| crystal | case | theory | remark | result |
|---|---|---|---|---|
| product-side complex on the gas-phase silylation pathway from SiH3N(CH3)2 + SiHCl3 to SiH3SiCl3 + HN(CH3)2 | spin multiplicity 1 | ωB97X-D3(BJ) | - | H-N distance (bond that the reaction forms) 1.01 Å; H-N Mayer bond order (bond that the reaction forms) 0.95 |
| product complex of the gas-phase protolysis Ta((CH3)3CN)(N(CH3)2)3 + HCl → Ta((CH3)3CN)(N(CH3)2)2Cl + HN(CH3)2 | spin multiplicity 1 | ωB97X-D3(BJ) | - | H-N distance (bond that the reaction forms) 1.02 Å; H-N Mayer bond order (bond that the reaction forms) 0.94 |
| reactant complex of the gas-phase reaction Si(CH3)2(N(CH3)2)2 + Si(OH)(CH3)(OSiH3)2 → Si(CH3)(OSiH3)2(OSi(CH3)2(N(CH3)2)) + HN(CH3)2 | singlet; second reactant: a molecular model of a silanol beside a methyl; surface modeled: a low-k organosilicate | ωB97X-D3(BJ) | - | H-N distance (bond that the reaction forms) 1.72 Å; H-N Mayer bond order (bond that the reaction forms) 0.10 |
| gas-phase reaction Ru(C2H5)Cp(CO) + Si(NH2)4 → RuH(NHSi(NH2)3)(C2H5)Cp(CO) | second reactant: a molecular model of an amino group; surface modeled: silicon nitride | ωB97X-D3(BJ) | a species has a lower, rearranged form | H-N distance (broken bond, in the product) 3.30 Å; H-N Mayer bond order (broken bond, in the product) 0.00; Ru-H distance (new bond in the product) 1.56 Å; Ru-H Mayer bond order (new bond in the product) 0.75; Ru-N distance (new bond in the product) 2.07 Å; Ru-N Mayer bond order (new bond in the product) 0.71 |
| the transition state of the gas-phase reaction Si(CH3)2(N(CH3)2)2 + SiF(OH)(OSiH3)2 → Si(CH3)2(N(CH3)2)(OSiF(OSiH3)2) + HN(CH3)2 | singlet path; second reactant: a molecular model of a silanol beside a fluoride; surface modeled: silica | ωB97X-D3(BJ) | - | H-N distance (forming bond) 1.03 Å; H-N Mayer bond order (forming bond) 0.87 |
| reactant complex (RC) for the addition reaction VOCl3 + N2H4 → V(NH2NH)(OH)Cl3 in the gas phase | spin multiplicity 1 | ωB97X-D3(BJ) | - | H-N distance (bond that the reaction breaks) 1.02 Å; H-N Mayer bond order (bond that the reaction breaks) 0.98; V-N distance (bond that the reaction forms) 2.18 Å; V-N Mayer bond order (bond that the reaction forms) 0.60; H-O distance (bond that the reaction forms) 2.67 Å; H-O Mayer bond order (bond that the reaction forms) 0.00 |
| the gas-phase reaction C6H5NH2 + cyclo[OSiH2OSiH2] → C6H5NHSiH2OSiH2OH | second reactant: a molecular model of a siloxane ring of two Si; surface modeled: silica | ωB97X-D3(BJ) | - | H-N distance (reacting bond in the first reactant) 1.01 Å; H-N Mayer bond order (reacting bond in the first reactant) 0.98; Si-O distance (reacting bond in the second reactant) 1.68 Å; Si-O Mayer bond order (reacting bond in the second reactant) 1.06; Hirshfeld charge on the Si at the reaction site in the second reactant 0.5 e |
| transition structure for OsO3(NH2)(OH) formation by gas-phase addition of NH3 to OsO4 | singlet reaction channel | ωB97X-D3(BJ) | - | H-N distance (breaking bond) 1.40 Å; H-N Mayer bond order (breaking bond) 0.34; Os-N distance (forming bond) 2.19 Å; Os-N Mayer bond order (forming bond) 0.66; H-O distance (forming bond) 1.12 Å; H-O Mayer bond order (forming bond) 0.62 |
| transition state of the gas-phase reaction Si(CH3)3(N(CH3)2) + Si(NH2)(OSiH3)3 → Si(CH3)3(NHSi(OSiH3)3) + HN(CH3)2 | singlet path; second reactant: a molecular model of an amino group on oxide; surface modeled: silicon oxynitride | ωB97X-D3(BJ) | - | H-N distance (forming bond) 1.06 Å; H-N Mayer bond order (forming bond) 0.80 |
| transition state of the gas-phase reaction Ru(dmbd)(CO)2 + Si(NH2)(OSiH3)3 → RuH(NHSi(OSiH3)3)(dmbd)(CO)2 | singlet path; second reactant: a molecular model of an amino group on oxide; surface modeled: silicon oxynitride; dmbd: 2,3-dimethylbutadiene | ωB97X-D3(BJ) | - | H-N distance (breaking bond) 1.58 Å; H-N Mayer bond order (breaking bond) 0.19; Ru-H distance (forming bond) 1.59 Å; Ru-H Mayer bond order (forming bond) 0.64; Ru-N distance (forming bond) 2.15 Å; Ru-N Mayer bond order (forming bond) 0.51 |
| product complex that precedes separation into CH3OH and Si(NH2)(OSiH3)3 in the vapor-phase NH3 + Si(OCH3)(OSiH3)3 reaction | singlet; second reactant: a molecular model of a methoxy group; surface modeled: silica | ωB97X-D3(BJ) | - | H-N distance (bond that the reaction breaks) 2.02 Å; H-N Mayer bond order (bond that the reaction breaks) 0.05; Si-O distance (bond that the reaction breaks) 3.04 Å; Si-O Mayer bond order (bond that the reaction breaks) 0.04; H-O distance (bond that the reaction forms) 0.97 Å; H-O Mayer bond order (bond that the reaction forms) 0.92 |
| gas-phase reaction HN(CH3)2 + Si(OCH3)(OSiH3)3 → Si(OH)(OSiH3)3 + N(CH3)3 | second reactant: a molecular model of a methoxy group; surface modeled: silica | ωB97X-D3(BJ) | - | H-N distance (reacting bond in the first reactant) 1.01 Å; H-N Mayer bond order (reacting bond in the first reactant) 0.98; C-O distance (reacting bond in the second reactant) 1.42 Å; C-O Mayer bond order (reacting bond in the second reactant) 0.87; Hirshfeld charge on the C in the second reactant -0.02 e |
| transition state of the gas-phase reaction Hf(N(CH3)2)3Cp + HOSiH2OSiH2OH → Hf(OSiH2OSiH2OH)(N(CH3)2)2Cp + HN(CH3)2 | singlet path; second reactant: a molecular model of a pair of neighbouring silanols; surface modeled: silica | ωB97X-D3(BJ) | - | H-N distance (forming bond) 1.66 Å; H-N Mayer bond order (forming bond) 0.11 |
| [NH3···cyclo-(CH2SiH2CH2SiH2)]‡ transition state on the gas-phase pathway to CH3SiH2CH2SiH2NH2 | singlet path; second reactant: a molecular model of a carbosilane ring of two Si; surface modeled: a low-k organosilicate | ωB97X-D3(BJ) | - | H-N distance (breaking bond) 1.07 Å; H-N Mayer bond order (breaking bond) 0.78; Si-C distance (breaking bond) 2.56 Å; Si-C Mayer bond order (breaking bond) 0.42; H-C distance (forming bond) 1.89 Å; H-C Mayer bond order (forming bond) 0.25 |
| gas-phase reaction Mo(cyclo[CH2CHCHCHCHCHCH])(CO)2 + Si(NH2)4 → MoH(cyclo[CH2CHCHCHCHCHCH])(NHSi(NH2)3)(CO)2 | second reactant: a molecular model of an amino group; surface modeled: silicon nitride | ωB97X-D3(BJ) | - | H-N distance (broken bond, in the product) 3.56 Å; H-N Mayer bond order (broken bond, in the product) 0.00; Mo-H distance (new bond in the product) 1.69 Å; Mo-H Mayer bond order (new bond in the product) 0.80; Mo-N distance (new bond in the product) 2.13 Å; Mo-N Mayer bond order (new bond in the product) 0.76 |
| gas-phase reaction between WOF4 and N2H4 yielding the addition product W(NH2NH)(OH)F4 | - | ωB97X-D3(BJ) | - | H-N distance (broken bond, in the product) 2.14 Å; H-N Mayer bond order (broken bond, in the product) 0.00; W-N distance (new bond in the product) 1.98 Å; W-N Mayer bond order (new bond in the product) 1.19; H-O distance (new bond in the product) 1.01 Å; H-O Mayer bond order (new bond in the product) 0.83 |
| the reactant complex of the gas-phase protolysis Rh(Me-amd)(CO)2 + HCOOH → Rh(HCOO)(CO)2 + HMe-amd | singlet; HMe-amd: N,N'-dimethylacetamidine, Me-amd: N,N'-dimethylacetamidinate | ωB97X-D3(BJ) | - | H-N distance (bond that the reaction forms) 1.74 Å; H-N Mayer bond order (bond that the reaction forms) 0.07 |
| activated complex in the gas-phase reaction between NH3 and SiF(OSiH3)3 yielding HF and Si(NH2)(OSiH3)3 | singlet path; second reactant: a molecular model of a fluoride; surface modeled: silica | ωB97X-D3(BJ) | - | H-N distance (breaking bond) 1.08 Å; H-N Mayer bond order (breaking bond) 0.78; Si-F distance (breaking bond) 2.37 Å; Si-F Mayer bond order (breaking bond) 0.24; H-F distance (forming bond) 1.49 Å; H-F Mayer bond order (forming bond) 0.19 |
| the gas-phase reaction HN(CH3)2 + cyclo[OSiH2OSiH2OSiH2] → CH3N(CH3)SiH2OSiH2OSiH2OH | second reactant: a molecular model of a siloxane ring of three Si; surface modeled: silica | ωB97X-D3(BJ) | - | H-N distance (reacting bond in the first reactant) 1.01 Å; H-N Mayer bond order (reacting bond in the first reactant) 0.98; Si-O distance (reacting bond in the second reactant) 1.64 Å; Si-O Mayer bond order (reacting bond in the second reactant) 1.11; Hirshfeld charge on the Si at the reaction site in the second reactant 0.51 e |
| gas-phase reaction between MoO2I2 and N2H4 yielding the addition product MoO(NH2NH)(OH)I2 | - | ωB97X-D3(BJ) | - | H-N distance (broken bond, in the product) 4.10 Å; H-N Mayer bond order (broken bond, in the product) 0.00; Mo-N distance (new bond in the product) 1.96 Å; Mo-N Mayer bond order (new bond in the product) 1.52; H-O distance (new bond in the product) 0.96 Å; H-O Mayer bond order (new bond in the product) 0.94 |
| prereactive complex for Mo(CO)5(g) + Si(NH2)4(g) → MoH(NHSi(NH2)3)(CO)5(g) | singlet; second reactant: a molecular model of an amino group; surface modeled: silicon nitride | ωB97X-D3(BJ) | - | H-N distance (bond that the reaction breaks) 1.01 Å; H-N Mayer bond order (bond that the reaction breaks) 0.92; Mo-H distance (bond that the reaction forms) 2.81 Å; Mo-H Mayer bond order (bond that the reaction forms) 0.03; Mo-N distance (bond that the reaction forms) 2.35 Å; Mo-N Mayer bond order (bond that the reaction forms) 0.36 |
| the transition state of the gas-phase reaction HN(CH3)2 + cyclo[OSiH2OSiH2OSiH2OSiH2] → CH3N(CH3)SiH2OSiH2OSiH2OSiH2OH | singlet path; second reactant: a molecular model of a siloxane ring of four Si; surface modeled: silica | ωB97X-D3(BJ) | - | H-N distance (breaking bond) 1.08 Å; H-N Mayer bond order (breaking bond) 0.76; Si-O distance (breaking bond) 2.46 Å; Si-O Mayer bond order (breaking bond) 0.20; H-O distance (forming bond) 1.50 Å; H-O Mayer bond order (forming bond) 0.22 |
| gas-phase reaction C6H5NH2 + cyclo[NHSiH2NHSiH2] → C6H5NHSiH2NHSiH2NH2 | second reactant: a molecular model of a silazane ring of two Si; surface modeled: silicon nitride | ωB97X-D3(BJ) | - | H-N distance (reacting bond in the first reactant) 1.01 Å; H-N Mayer bond order (reacting bond in the first reactant) 0.98 |
| gas-phase reaction RuO4 + cyclo[NHSiH2NHSiH2] → RuO3(cyclo[NSiH2NHSiH2])(OH) | second reactant: a molecular model of a silazane ring of two Si; surface modeled: silicon nitride | ωB97X-D3(BJ) | a species has a lower, rearranged form | H-N distance (broken bond, in the product) 3.29 Å; H-N Mayer bond order (broken bond, in the product) 0.00; Ru-N distance (new bond in the product) 1.96 Å; Ru-N Mayer bond order (new bond in the product) 0.94; H-O distance (new bond in the product) 0.97 Å; H-O Mayer bond order (new bond in the product) 0.93 |